r2SCAN with independent particles and HSE06's gap, at 589 nm run on SnGe7B24 (Cm), gap: HSE06, wavelength: 589, thickness: 500 finished: n at 589 nm (for ħω < direct Eg) = 3.60, refractive-index anisotropy Δn at 589 nm (when below the direct energy gap) = 0.599